DFT results

[r²SCAN on r²SCAN+rVV10 geometries] a-Si3N4 with 4.3 NH2/nm² and 4.3 NH/nm², surface N atom (bonded to 2 Si, and to Hf of the adsorbate; accepting an H bond from N; 1.5 Å below the adsorbate-free surface's top heavy atom) beside reacted HfBr4 (split into Br3Hf (on N) and Br (on Si)), adsorption density 0.86 nm⁻² (remark: one small patch, and a learned potential made the glass; the surface is metastable, as it has a lower form; other products may be lower): Bader effective charge of nitrogen in the ground state = -2.15 e, Bader charge on N in the core-hole state, including the charge of the hole = -1.64 e